Computed values

O segregated to the Σ75 (3 -4 0)/(2 -11 10) asymmetric grain boundary (52.2°) in fcc Ir, lowest configuration found in the search, areal density 1.8 solute atoms/nm² | r2SCAN (remark: the solute changed the boundary's structure) | shortest oxygen-iridium distance: 1.91 angstrom | average atoms-in-molecules (AIM) charge of the O solutes: -0.89 e | mean Voronoi volume of the oxygen solutes: 13.6 Å3